Calculated properties

formula; space group; functional; lattice parameter along the a axis [angstrom]; cell parameter along the b axis [angstrom]; c [angstrom]; crystal density [g/cm^3]; avg. NN distance rNN [angstrom]; average distance between Ge and its 14 nearest neighbours [angstrom]
W₂GeP; Cmm2, orthorhombic; r²SCAN; 4.513; 4.519; 5.703; 13.46; 2.531; 2.842